Calculated properties

| Formula | Symmetry | Case | Functional | Energy relative to the unstrained structure [meV per atom] | Half-trace of the in-plane stress tensor (compression negative) [GPa] |
|---|---|---|---|---|---|
| Sb2O5 | P21/c | +1.6% biaxial strain in the (100) plane | r2SCAN | 5.947 | 5.135 |
| ordered Sn0.3Si0.7 | R3m, #160 | -0.75% biaxial strain parallel to (0001) | LDA | 1.452 | -1.313 |